First-principles data

Compound & System & Functional & Remark & σ$_{xx}$ of the identically strained bulk (x ∥ 4.49 Å in-plane lattice vector, tensile > 0) [GPa] & in-plane stress σ orthogonal to the 4.49 Å cell vector (bulk reference at the same strain, + tensile, − compressive) [GPa] & Magnitude of the in-plane shear stress along the 4.49 Å cell edge in the bulk crystal at the same strain [GPa] & Surface stress σ$_s$ parallel to the 4.49 Å side of the cell (+ tensile, − compressive) [N/m] & Surface stress σ$_s$ perpendicular to the 4.49 Å cell vector (negative if compressive) [N/m] & Magnitude of the surface shear stress along the 4.49 Å cell edge [N/m] \\
\hline
a free-standing (001) film of 10 cation layers cut from rutile (P42/mnm) TiO2 & at -2% biaxial strain, bare & r2SCAN+rVV10 & not checked against measurements & -8.42 & -8.42 & 0.27 & 1.98 & 1.98 & 0.07 \\